[PBEsol] Ca2Al7Ga (space group C222, #21) (remark: doubtful: the cell and its end members may not have kept one structure): ΔE_mix vs. I4/mmm CaAl4 and I4/mmm CaGa4 = 8.044 meV per atom
[r2SCAN] Hf2TaS5Te (space group P3m1, #156), neutral S vacancy (V_S) (site 4 of 5), vs. pure elements, 36 atoms/cell (remark: doubtful: it includes the strain energy of another functional's geometry): ΔEf = 4.3 eV
[HISS+SOC] Na2TlPS4 (100) (space group I-42m, #121), 7.0 Å slab: computed energy band gap = 3.3 eV
[HSE06] Zr3NbAl2C2 (space group P3m1, #156), neutral Zr on the Nb site (Zr_Nb), 32-atom host supercell: near-Fermi-level density of states (DOS, window half-width ≈ 0.4 eV) = 0.290 states/eV per atom
[MS-PBEl] Sn5SSe4 (100) (space group C2/m, #12), 12.1 Å slab (remark: doubtful: the cells may differ in a second way, such as a distortion that only some of them made, so their differences needn't come from the stated change): IP = 4.7 eV
[mBEEF] In2AlAs3 (space group P-3m1, #164), neutral Al on the As site (Al_As) (next to 6 In), vs. pure elements, 24 atoms/cell (remark: doubtful: it includes the strain energy of another functional's geometry): ΔEf = 0.8 eV
[r2SCAN] Y2MnIr4Si3 (space group P-4m2, #115), Y-site Zr (Zr_Y), 1 of 8 replaced (remark: not the ground state): near-Fermi-level density of states (DOS, window half-width ≈ 0.4 eV) = 0.500 states/eV per atom, spin polarization near the Fermi level = -4.73 %, total spin moment ms of the cell = 14.01 Bohr magnetons, largest single-site spin moment (m_max) = 3.620 Bohr magnetons
[r2SCAN+D3(BJ)-ATM] In3Ga3B2As8 (space group Pm, #6), In-site Si (Si_In) (site 1 of 3), 1 of 6 replaced (remark: doubtful): total spin moment ms of the cell = 0.408 Bohr magnetons, largest single-site spin moment (m_max) = 0.084 Bohr magnetons
[HISS] MgMnBi2S4Br2 (010) (space group C2/m, #12), 7.8 Å slab (remark: not the ground state; doubtful: it includes the strain energy of another functional's geometry): surface energy γ = 0.4 J m-2
[PET-MAD-S 1.6 (machine-learned potential)] Sn3Si5 (space group P3m1, #156): compression modulus = 63 GPa
[r2SCAN] Fr2ZnSe2 (space group Ibam, #72), Zn-site Hg (Hg_Zn), 1 of 6 replaced: ΔE_sub = 1.1 eV
[r2SCAN+SOC] Au5Sn2Sb2 (space group C2/m): near-Fermi-level density of states (DOS, window half-width ≈ 0.4 eV) = 0.373 states/eV per atom